Simulation summary

amorphous SiO2 with 1.4 free OH per nm², one impact of a neutral 25 eV O atom, incident along the normal, aimed at a point 0.1 Å from the highest Si atom, on a line that passes 1.28 Å from O at the top and 1.96 Å from H 0.1 Å above the top, slab at 0 K, at the moment of the greatest force on the projectile / r2SCAN+rVV10 on r2SCAN geometries (remark: not checked against measurements; one trajectory, not a mean; a learned potential made the glass) / E$_{pot}$ relative to the resting slab plus the isolated projectile 16.70 eV
NH$_{2}$- and NH-containing a-Si$_{3}$N$_{4}$ in a rearranged atomic configuration, one impact of a neutral 5 eV H atom, incident along the normal, aimed at a point 0.1 Å from the highest Si atom, on a line that passes 0.60 Å from H 0.7 Å above the top and 0.66 Å from N at the top, slab at 0 K, at the moment of the greatest force on the projectile / r2SCAN+rVV10 on r2SCAN geometries (remark: not checked against measurements; one trajectory, not a mean; a learned potential made the glass) / E$_{pot}$ relative to the resting slab plus the isolated projectile 2.12 eV
(2×1)-reconstructed silicon (100) surface with one fluorine atom bonded to each dimer atom, one impact of a neutral 75 eV Ar atom, normal incidence aimed 1.31 Å from one Si and 0.63 Å from another, these lying 2.5 Å and 3.9 Å below the top respectively, slab at 0 K, at F$_{max}$ on the projectile / DFT-r2SCAN (remark: not checked against measurements; one trajectory, not a mean) / E$_{pot}$ relative to the resting slab plus the isolated projectile 32.95 eV
chlorinated HfO$_{2}$($\bar{1}$11) (monoclinic) with 2.3 terminal Cl and 6.9 bridging Cl per square nanometre, one impact of a neutral 50 eV Ar atom, normal incidence, aimed at a point 0.1 Å from the middle of the widest gap between the top atoms, trajectory passing 0.14 Å from O 0.6 Å below the top and 1.89 Å from Hf 0.1 Å below the top, slab at 0 K, at peak force on the projectile / r2SCAN+rVV10 on r2SCAN geometries (remark: not checked against measurements; one trajectory, not a mean) / E$_{pot}$ relative to the resting slab plus the isolated projectile 19.83 eV